{"compound": "amorphous-phase InGaZnO4", "system": "O atom (bonded to 1 In and 2 Ga; 3.13 Å from the defect) at interstitial H (charge +1; as a hydroxyl; nearest metals Ga at 2.4 Å, Zn at 2.5 Å, In at 2.7 Å, Ga at 2.8 Å and In at 3.1 Å)", "method": "LAK on r2SCAN geometries", "remark": "such values missed their lab check; a learned potential made the glass", "nuclear quadrupole coupling constant C_Q of ¹⁷O [MHz]": 3.72}